Computed values

(1 1 1) YbPb₃ surface [Pm3̄m], 8.3 Å thick film
functional: hybrid DFT (HSE06)
remark: doubtful
near-Fermi-level density of states (DOS, window half-width ≈ 0.2 eV): 0.587 states/eV per atom

(1 0 0) Zr₅TiC₆ surface [C2/m], 6.9 Å thick film
functional: vdW-DF-C09
near-Fermi-level density of states (DOS, window half-width ≈ 0.2 eV): 0.181 states/eV per atom

MgY₂S₃ [I4/mmm]
functional: hybrid DFT (HSE06)
near-Fermi-level density of states (DOS, window half-width ≈ 0.2 eV): 0.230 states/eV per atom

Co4Zn [I4/m]
functional: DFT (PBEsol)
near-Fermi-level density of states (DOS, window half-width ≈ 0.2 eV): 1.131 states/eV per atom
spin polarization P close to the Fermi level: -66.11 %
largest single-site spin moment (m_max): 1.539 μ_B

LaPtPdGa₂ [P4/nmm]
functional: DFT (PBEsol)
near-Fermi-level density of states (DOS, window half-width ≈ 0.2 eV): 0.762 states/eV per atom
C11: 148.9 GPa
C12: 94.51 GPa
C13: 119.6 GPa
C33: 134.8 GPa
C44: 36.14 GPa

(112̄0) Mg₂Y₃In surface [P3̄m1], 10.6 Å thick film
functional: SOGGA
near-Fermi-level density of states (DOS, window half-width ≈ 0.2 eV): 1.141 states/eV per atom

TaRuRhGe, film, in (100) orientation,, ca. 8 Å thick
functional: hybrid DFT (HSE06)
near-Fermi-level density of states (DOS, window half-width ≈ 0.2 eV): 0.503 states/eV per atom

YNi2In [P63/mmc]
functional: DFT (PBEsol)
near-Fermi-level density of states (DOS, window half-width ≈ 0.2 eV): 0.700 states/eV per atom
VRH shear modulus G: 39.80 GPa
E_VRH: 106.3 GPa
C11: 173.7 GPa
C12: 102.3 GPa
C13: 75.69 GPa